First-principles data

Compound; Space group; Method; Result
C8H16Cl2S2Se; C2/c; r2SCAN+rVV10; "conduction-band effective mass 13° off the bc-plane normal 0.89 m_0; me* along b 1.9 m_0; electron mass 13° off the c-axis 16 m_0"
cobalt silicide (Co8Si); I4/mmm; r2SCAN; "net magnetization 1.66 T; P(EF) -53 %"
Ti6Ir7Ga16; Fm-3m; r2SCAN; "N_3d(EF) of Ti in states/(eV·Ti atom) 0.92; N_5d(EF) of Ir in states/(eV·Ir atom) 0.34; N_4s(EF) of Ga in states/(eV·Ga atom) 0.014; N_4p(EF) of Ga in states/(eV·Ga atom) 0.19"
calcium zinc germanide (Ca2Zn5Ge3); P-4m2; r2SCAN; V/N 19.3 Å³ per atom
TiNbIn intermetallic; C2/m; r2SCAN; computed energy gap 0.00 eV
AuHS; Aem2; r2SCAN+rVV10; "electron effective mass me* along the a direction 0.47 m_0; electron effective mass along c 0.52 m_0; me* along b 0.54 m_0"
MgAu6Zn5 intermetallic; Immm; r2SCAN; density of states at the Fermi energy including spin-orbit interaction 0.22 per eV per atom
HfGeSe6; C2/m; r2SCAN+rVV10 shifted to the HSE06 gap; "zero-frequency electronic refractive index 3.77; optical dielectric constant 14.2; RI at 589 nm 3.90; zero-frequency electronic birefringence Δn(0) 1.323; Δn at 589 nm 1.243; photon energy hν at the 1 per micron onset of direct absorption 0.79 eV"